DFT results

CuAu-ordered Ga0.5Al0.5As (P-4m2, no. 115) by PBEsol => B0 71 GPa
lithium indium diselenide (P3m1, no. 156) by LDA => B0 36 GPa
SrSnSe2 (strontium tin selenide) (R-3m, no. 166) by PET-OMat-S (machine-learned potential) => B0 44 GPa
rock salt lead selenide (Fm-3m, no. 225) by optB88-vdW => B0 53 GPa [experiment: bulk modulus = 47.7 GPa (cubic, from elastic constants)]